Simulation summary

AgLi3Te4F20 (I-4, tetragonal) by r2SCAN+D4 -> mean atomic volume 13.9 Å^3/atom
CuNb(BO3)2 (R-3) by r²SCAN -> formation energy per atom -2.28 eV per atom
MgNa2Te2 (Ibam, orthorhombic) by r2SCAN+rVV10 -> crystal density 3.54 g cm⁻³, energy relative to competing phases 15 meV per atom, cohesive energy per atom 2.89 eV per atom
β-Si3N4 by GGA-PBE -> magnetization M 0.00 Bohr magnetons per atom